Computed values

crystal & method & remark & result \\
\hline
P-3m1 CaMg2N2(0001) on P42/mnm MgF2(100) & r2SCAN+rVV10 & - & work of separation per unit area 0.648 J m-2; smallest cross-interface atomic separation 2.00 Å; interface dipole barrier -1.43 eV \\
stack of two TiTeSe$_{4}$ monolayers & r2SCAN+rVV10 & - & normal stiffness 52.2 GPa/nm; interfacial shear stiffness 16.7 GPa/nm; z$_{min}$(upper-layer nuclei) − z$_{max}$(lower-layer nuclei) 2.94 Å \\
Fm-3m PbF2(110) on P42/mnm TiO2(110) & r2SCAN+rVV10 with HSE06 band edges & - & VBO (film relative to the substrate) -0.834 eV; CBO (film relative to the substrate) 1.22 eV \\
ZnSe(100) (F-43m) on top of BaSiO$_{3}$(001) (P2$_{1}$2$_{1}$2$_{1}$) & r2SCAN+rVV10 with HSE06 band edges & - & VBO (film relative to the substrate) 2.73 eV; CBO (film relative to the substrate) -1.39 eV \\
RbNdS$_{2}$(10-11) (R-3m) on top of Si(100) (Fd-3m), coincidence cell 2 & r2SCAN+rVV10 with HSE06 band edges & 4f levels left out & VBO (film relative to the substrate) -1.63 eV; CBO (film relative to the substrate) 0.327 eV \\
CuPd(110)–K2NiF4-type Sr$_{2}$TiO$_{4}$(001) interface & r2SCAN+rVV10 with HSE06 band edges & - & n-type Schottky barrier height 1.39 eV \\
As$_{2}$Te$_{3}$(100) (C2/m)/Ge(100) (Fd-3m) & r2SCAN+rVV10 & - & work of separation per unit area 0.774 J m-2; smallest cross-interface atomic separation 2.34 Å; interface dipole barrier -0.312 eV \\
WSSe/MoTeSe vdW heterojunction & r2SCAN+rVV10 with HSE06 band edges & this method failed a lab check: barrier for holes & VBO (bottom layer relative to the top layer) -0.517 eV \\